Computed values

formula	space group	system	theory	lattice parameter a [Å]	unit-cell edge length c [Å]	crystallographic density D_x [g/cc]	average distance from each atom to its closest neighbor [Å]	min. Y–1NN distance [Å]	maximum first-shell Y–neighbour separation r_max [Å]
YFeIrSi2	I-4m2	+2% biaxial strain in the (001) plane	r2SCAN meta-GGA	4.099	9.556	8.130	2.508	3.148	3.154